amorphous In-Ga-Zn-O (In:Ga:Zn = 3:2:1), O atom (neighbours In at 2.09 Å (which has 5 O), In at 2.10 Å (5 O), In at 2.14 Å (6 O); 2.57 Å from the defect) at interstitial H (charge -1; as H on metal; nearest metals In at 1.8 Å, In at 2.2 Å, Ga at 3.0 Å, Zn at 3.6 Å and In at 3.7 Å) by LAK ΔSCF on r2SCAN geometries (remark: not checked against measurements; a learned potential made the glass; usually not the lowest form at this charge; includes a lasting rearrangement of the glass; without the cell's charged background, about 0.2 eV higher per unit of positive charge) → O 1s core-level binding energy shift relative to the O average in the defect-free film -0.79 eV
a-In-Ga-O (cation ratio In:Ga = 1:2), O atom (neighbours Ga at 1.86 Å (which has 4 O), Ga at 1.90 Å (5 O), In at 2.07 Å (5 O); 3.8 Å from the defect) at an O vacancy (charge 0; the missing O was bonded to 1 In and 2 Ga; nearest metals Ga at 1.7 Å, In at 1.8 Å, Ga at 2.4 Å, Ga at 3.4 Å and Ga at 3.4 Å) by LAK ΔSCF on r2SCAN geometries (remark: not checked against measurements; a learned potential made the glass; it may ionize in a larger cell) → O 1s core-level binding energy shift relative to the O average in the defect-free film 0.27 eV
a-Ga-Zn-O (cation ratio Ga:Zn = 1:2), O atom (of a hydroxyl; neighbours Ga at 1.92 Å (which has 4 O), Zn at 2.03 Å (4 O), Zn at 2.25 Å (5 O); H at 0.982 Å; 0.98 Å from the defect) at an O vacancy holding two H (charge +2; as one H on metal and a hydroxyl; the missing O was bonded to 4 Zn; nearest metals Zn at 1.8 Å, Zn at 1.9 Å, Zn at 2.1 Å, Zn at 2.4 Å and Zn at 3.4 Å) by LAK ΔSCF on r2SCAN geometries (remark: a learned potential made the glass; without the cell's charged background, about 0.2 eV higher per unit of positive charge) → O 1s core-level binding energy shift relative to the O average in the defect-free film 1.35 eV
a-SiO2 on a-InGaZnO4 (model 2), O atom (bonded to 2 Ga at 1.88 to 1.89 Å, 1 Zn at 2.04 Å and 1 In at 2.21 Å; 2.6 Å from the defect's centre; 2.2 Å into the amorphous InGaZnO4 from the interface) at an O vacancy with added F (charge +1; 4.0 Å into the amorphous InGaZnO4 from the interface) in a stack by r2SCAN ΔSCF on HSE06 geometries (remark: atoms' shifts narrowly missed their lab check; one small model of the interface; includes a wider rearrangement of the stack; atoms move off their sites) → E_B − ⟨E_B⟩ for O 1s (average taken inside the amorphous InGaZnO4 without the defect) 1.02 eV
a-Al2O3-coated a-In3GaZn2O8, O atom (bonded to 3 Al at 1.77 to 1.87 Å; 2.5 Å from the defect's centre; 2.7 Å into the amorphous Al2O3 from the interface) at an O vacancy (charge 0; 3.3 Å into the amorphous Al2O3 from the interface) in a stack by PBEsol ΔSCF on HSE06 geometries (remark: atoms' shifts narrowly missed their lab check; one small model of the interface) → O 1s core-level shift (CLS) referenced to the same atom in the defect-free cell -0.07 eV, contribution of initial-state effects to the oxygen 1s XPS shift compared with the same atom without the defect 0.35 eV, O 1s chemical shift due to final-state effects, relative to the same atom in the defect-free system -0.42 eV
a-In-Ga-O (cation ratio In:Ga = 1:1), O atom (of a hydroxyl; neighbours Ga at 2.06 Å (which has 5 O), In at 2.24 Å (4 O), In at 2.30 Å (5 O); H at 0.977 Å; 0.98 Å from the defect) at interstitial H (charge -1; as a hydroxyl; nearest metals Ga at 2.6 Å, In at 2.7 Å, In at 2.9 Å, In at 2.9 Å and Ga at 2.9 Å) by r2SCAN ΔSCF (remark: a learned potential made the glass; metals trap two of the electrons, and in HSE06 such forms are almost never as stable as charge +1; without the cell's charged background, about 0.2 eV higher per unit of positive charge) → O 1s core-level binding energy shift relative to the O average in the defect-free film 1.21 eV
a-In-Zn-O (cation ratio In:Zn = 1:3), O atom (neighbours Zn at 1.94 Å (which has 3 O), Zn at 2.01 Å (4 O), Zn at 2.02 Å (4 O), Zn at 2.15 Å (4 O); 1.52 Å from the defect) at an O vacancy (charge +2; the missing O was bonded to 4 Zn; nearest metals Zn at 1.8 Å, Zn at 1.9 Å, Zn at 2.0 Å, Zn at 2.1 Å and Zn at 3.0 Å) by LAK ΔSCF on r2SCAN geometries (remark: not checked against measurements; a learned potential made the glass; without the cell's charged background, about 0.2 eV higher per unit of positive charge) → O 1s core-level binding energy shift relative to the O average in the defect-free film 0.58 eV
amorphous HfO2 on amorphous InGaZnO4, O atom (bonded to 1 Si at 1.66 Å, 1 Ga at 1.89 Å and 1 Zn at 1.99 Å; bonded to the added Si; 4.6 Å into the amorphous InGaZnO4 from the interface) at Si on Ga's site with added H (charge +2; 2.6 Å into the amorphous InGaZnO4 from the interface) in a stack by HSE06 ΔSCF (remark: atoms' shifts narrowly missed their lab check; one small model of the interface; includes a wider rearrangement of the stack) → E_B − ⟨E_B⟩ for O 1s (average taken inside the amorphous InGaZnO4 without the defect) 1.71 eV
rock-salt MgO, substitutional scandium impurity at the magnesium site complexed with a substitutional boron impurity at the magnesium site, charge +2, atom: O with 1 B at 1.41 Å and 4 Mg at 2.18 to 2.25 Å, 1.4 Å from the defect by r2SCAN ΔSCF (remark: such values missed their lab check) → O 1s core-level binding energy shift from the defect-free crystal 2.68 eV, O 1s BE shift due to initial-state effects, relative to the perfect lattice 2.54 eV, screening contribution to the O 1s binding-energy shift with respect to the pristine crystal 0.14 eV
amorphous In-Ga-Zn oxide (In:Ga:Zn = 1:3:2), O atom (neighbours Ga at 1.84 Å (which has 4 O), Ga at 1.90 Å (5 O), In at 2.11 Å (5 O); 2.9 Å from the defect) at an O vacancy (charge +2; the missing O was bonded to 2 Ga and 1 Zn; nearest metals Ga at 1.9 Å, Zn at 2.6 Å, Ga at 2.6 Å, Ga at 3.3 Å and Zn at 3.4 Å) by LAK ΔSCF on r2SCAN geometries (remark: not checked against measurements; a learned potential made the glass; without the cell's charged background, about 0.2 eV higher per unit of positive charge) → O 1s core-level binding energy shift relative to the O average in the defect-free film 0.11 eV
a-Al2O3-coated a-InGaZnO4, O atom (bonded to 1 Zn at 1.93 Å, 2 Ga at 1.99 to 2.10 Å and 1 In at 2.14 Å; 2.4 Å from the defect's centre; 3.9 Å into the amorphous InGaZnO4 from the interface) at an O vacancy (charge 0; 3.9 Å into the amorphous InGaZnO4 from the interface) in a stack by PBEsol ΔSCF on HSE06 geometries (remark: atoms' shifts narrowly missed their lab check; one small model of the interface; includes a wider rearrangement of the stack) → O 1s core-level shift (CLS) referenced to the same atom in the defect-free cell -0.16 eV, contribution of initial-state effects to the oxygen 1s XPS shift compared with the same atom without the defect 0.24 eV, O 1s chemical shift due to final-state effects, relative to the same atom in the defect-free system -0.40 eV
a-In-Ga-O (cation ratio In:Ga = 1:5), O atom (neighbours Ga at 1.84 Å (which has 5 O), Ga at 1.87 Å (4 O), Ga at 1.97 Å (6 O)), defect-free, melt-quenched sample 8 by LAK ΔSCF on r2SCAN geometries (remark: not checked against measurements; a learned potential made the glass) → O 1s core-level binding energy shift relative to the O average in the defect-free film -0.10 eV
surface of dried amorphous SiO2, with exposed Si atoms under strain and 1.4 free OH per square nanometre, O atom (bonded to C and Si; one of 2 alike) of intact adsorbed SiPh(OMe)3, adsorbate coverage of 0.69 per nm² by HSE06 ΔSCF on r2SCAN+rVV10 geometries (remark: not checked against measurements; one small patch, and a learned potential made the glass; the surface is metastable, as it has a lower form; at best metastable, as a reacted form is lower) → core-level O 1s binding-energy shift (relative to O bonded to C and Si in gaseous SiPh(OMe)3) 1.04 eV
m-O2Zr, substitutional germanium impurity at the zirconium site complexed with a substitutional gallium impurity at the zirconium site, charge -3, atom: O with 1 Ga at 1.93 Å and 2 Zr at 2.13 to 2.16 Å, 1.9 Å from the defect by PBEsol ΔSCF on r2SCAN geometries (remark: such values missed their lab check) → O 1s binding energy shift with respect to the corresponding site in the pristine bulk -1.02 eV, O 1s core-level binding energy shift relative to the average over O sites in the perfect crystal -0.80 eV
argutite (GeO2), substitutional gallium impurity at the germanium site complexed with a substitutional arsenic impurity at the germanium site, charge 0, atom: O with 1 As at 1.80 Å, 1 Ge at 1.92 Å and 1 Ga at 1.97 Å, 1.8 Å from the defect by r2SCAN ΔSCF (remark: such values missed their lab check) → O 1s core-level binding energy shift from the defect-free crystal 0.06 eV, O 1s BE shift due to initial-state effects, relative to the perfect lattice 0.08 eV, screening contribution to the O 1s binding-energy shift with respect to the pristine crystal -0.02 eV
a-In-Ga-O (cation ratio In:Ga = 3:1), O atom (of a hydroxyl; neighbours In at 2.16 Å (which has 5 O), In at 2.36 Å (7 O), In at 2.47 Å (6 O); H at 0.979 Å; 0.98 Å from the defect) at interstitial H (charge +1; as a hydroxyl; nearest metals In at 2.7 Å, In at 2.7 Å, In at 2.8 Å, In at 2.9 Å and In at 3.0 Å) by HSE06 ΔSCF on r2SCAN geometries (remark: a learned potential made the glass; includes a lasting rearrangement of the glass; without the cell's charged background, about 0.2 eV higher per unit of positive charge) → O 1s core-level binding energy shift relative to the O average in the defect-free film 1.32 eV
HfO2/SiO2 on Si(001), added O atom (bonded to 2 Si at 1.58 to 1.63 Å with an angle of 151°; 3.1 Å into the amorphous SiO2 from the SiO2/HfO2 interface nearest the channel's upper face) at interstitial O (charge -2; 3.1 Å into the amorphous SiO2 from the SiO2/HfO2 interface nearest the channel's upper face) in a stack by PBEsol ΔSCF on HSE06 geometries (remark: atoms' shifts narrowly missed their lab check; one small model of the interface; includes a wider rearrangement of the stack; atoms move off their sites) → O 1s CLS vs. the average BE in the interior of the defect-free a-SiO2 layer atop the channel -0.36 eV, initial-state component of the O 1s BE shift with respect to the mean line in the undefected amorphous SiO2 on the channel's upper face -0.56 eV, final-state ΔE_B of O 1s relative to the mean line in amorphous SiO2 on the channel's upper surface without the defect 0.20 eV
bare, unpassivated (001) surface of the monoclinic polymorph of HfO2, O atom (bonded to C, and to Hf of the surface) of intact adsorbed Mo(CO)6, adsorbate coverage of 0.95 per nm² by HSE06 ΔSCF on r2SCAN+rVV10 geometries (remark: not checked against measurements; the surface is metastable, as it has a lower form; a bond of the surface opens) → ΔE_B(O 1s) vs. O bonded to C in gas-phase molybdenum hexacarbonyl -1.31 eV
a-Ga-Zn-O (cation ratio Ga:Zn = 1:5), hydroxyl's O at interstitial H (charge -1; with two electrons trapped on metals) by r2SCAN ΔSCF (remark: a learned potential made the glass; without the cell's charged background, about 0.2 eV higher per unit of positive charge; some sites may ionize in a larger cell; most sites include a lasting rearrangement of the glass; most sites are probably less stable than at charge +1) → O 1s XPS binding-energy shift from the element's mean in the defect-free film (30-site average) 1.11 eV, XPS binding-energy shift of O 1s from the oxygen average in the defect-free film (lowest value among 30 sites) 0.43 eV, XPS binding-energy shift of O 1s from the oxygen average in the defect-free film (highest value among 30 sites) 1.95 eV, ΔBE(O 1s) vs. the defect-free film's O mean, avg. of the 5 sites bonded to 1 Ga + 1 Zn 1.07 eV, ΔBE(O 1s) vs. the defect-free film's O mean, avg. of the 3 sites bonded to 1 Ga + 2 Zn 1.44 eV, mean O 1s core-level binding-energy shift over the 20 sites bonded to 3 Zn (relative to the O mean in the defect-free film) 1.12 eV
SiO2 on relaxed Si0.25Ge0.75(001), O atom (bonded to 2 Si at 1.61 to 1.63 Å with an angle of 138°; 3.3 Å from the defect's centre; 1.4 Å into the amorphous SiO2 from the interface) at a Ge dangling bond (backed by two Si and one Ge) (charge 0; spin moment 1 μB; 0.9 Å into the Si0.25Ge0.75 from the interface) in a stack by HSE06 ΔSCF (remark: atoms' shifts narrowly missed their lab check; one small model of the interface; the alloy is an ordered stand-in; the mean of any spin-split line) → O 1s core-level shift (CLS) referenced to the same atom in the defect-free cell -0.03 eV
SiO2/Si3N4, O atom (bonded to 3 Si at 1.76 to 1.83 Å; 4.3 Å from the defect's centre; 1.6 Å into the amorphous SiO2 from the interface) at an O vacancy (charge +2; 0.2 Å into the amorphous SiO2 from the interface) in a stack by PBEsol ΔSCF on HSE06 geometries (remark: atoms' shifts narrowly missed their lab check; one small model of the interface; the defect has rebonded away from its first site) → O 1s core-level shift (CLS) referenced to the same atom in the defect-free cell 2.56 eV, contribution of initial-state effects to the oxygen 1s XPS shift compared with the same atom without the defect 3.00 eV, O 1s chemical shift due to final-state effects, relative to the same atom in the defect-free system -0.44 eV
amorphous SiO2 between Mo(110) electrodes with 1.8 more O per nm², O atom (bonded to 1 Si at 1.57 Å and 1 Mg at 1.84 Å with an angle of 123°; bonded to the added Mg; 4.6 Å into the amorphous SiO2 from the electrode's outer plane) at Mg on Si's site (3.2 Å into the amorphous SiO2 from the electrode's outer plane) in a stack by PBEsol ΔSCF on r2SCAN geometries (remark: atoms' shifts narrowly missed their lab check; one small model of the interface; the stack has a lower, rebuilt form; includes a wider rearrangement of the stack; the shift's zero is unsure by a few tenths of an eV) → O 1s BE shift (reference: mean peak position in defect-free amorphous SiO2, 3–5.5 Å from the metal) -1.71 eV, frozen-orbital (initial-state) contribution to the O 1s BE shift relative to the mean line of defect-free amorphous SiO2 at 3–5.5 Å from the metal -1.80 eV, final-state relaxation contribution to the O 1s BE shift relative to the average for atoms 3 to 5.5 Å from the metal in pristine amorphous SiO2 0.09 eV
tetragonal HfO4Si (I41/amd), silicon-on-hafnium antisite complexed with a substitutional nitrogen impurity at the oxygen site, charge -1, atom: O with 2 Si at 1.64 to 1.74 Å and 1 Hf at 2.17 Å, 1.7 Å from the defect by r2SCAN ΔSCF (remark: such values missed their lab check) → O 1s core-level binding energy shift from the defect-free crystal 0.83 eV, O 1s BE shift due to initial-state effects, relative to the perfect lattice 0.53 eV, screening contribution to the O 1s binding-energy shift with respect to the pristine crystal 0.30 eV
a-HfO2-coated a-In3GaZn2O8, O atom (bonded to 3 Hf at 2.06 to 2.18 Å; 2.5 Å from the defect's centre; 0.8 Å into the amorphous HfO2 from the interface) at N on O's site with added H (charge 0; 0.9 Å into the amorphous In3GaZn2O8 from the interface) in a stack by PBEsol ΔSCF on HSE06 geometries (remark: atoms' shifts narrowly missed their lab check; one small model of the interface) → O 1s core-level shift (CLS) referenced to the same atom in the defect-free cell -0.02 eV, contribution of initial-state effects to the oxygen 1s XPS shift compared with the same atom without the defect -0.01 eV, O 1s chemical shift due to final-state effects, relative to the same atom in the defect-free system -0.01 eV